{"compound": "Sn2GeO6", "space_group": "Pnnm", "method": "r2SCAN+rVV10", "volume [Å^3/atom]": 11.1}
{"compound": "NbV3Pd8", "space_group": "Pmmm", "method": "r2SCAN, from the elastic constants", "polycrystalline longitudinal sound velocity [km/s]": 5.27, "vt (polycrystal) [km/s]": 2.72, "elastic Debye temperature [K]": 365}
{"compound": "TaVC", "space_group": "P3m1", "method": "PBEsol+DMFT at 600 K with a fixed double counting, paramagnetic", "DMFT bandgap Eg in the PM phase [eV]": 0.0, "DMFT mass enhancement": 1.15, "Sommerfeld constant per formula unit calculated within DMFT [mJ/(mol K²)]": 2.5, "largest single-axis instantaneous local moment from dynamical mean-field theory [Bohr magnetons]": 1.77, "maximum persistent local moment μ_loc (one Cartesian component, paramagnetic DMFT) [Bohr magnetons]": 0.07}
{"compound": "Au2RuO6", "space_group": "P4_2/mnm", "method": "DFT-r2SCAN", "volume [Å^3/atom]": 11.5}
{"compound": "Mo2SiO5", "space_group": "I4_1/amd", "method": "DFT-r2SCAN", "formation energy [eV atom⁻¹]": -2.20}
{"compound": "NaCl-type caesium hydride", "measured": "density = 3.41 g/cm³ (rock salt, X-ray density), cohesive energy = 82 kcal/mol (atomization energy per formula unit)", "method": "r2SCAN+rVV10", "ρ_calc [g/cc]": 3.58, "decomposition energy (negative if stable) [meV per atom]": 6, "cohesion energy [eV atom⁻¹]": 1.85}
{"compound": "HfTi2 (10-11) surface", "space_group": "P6/mmm", "method": "DFT-r2SCAN", "work function Φ [eV]": 3.93}
{"compound": "Rh3PtIn2Sb2", "space_group": "Pm", "method": "r2SCAN+rVV10", "formation energy [eV atom⁻¹]": -0.48}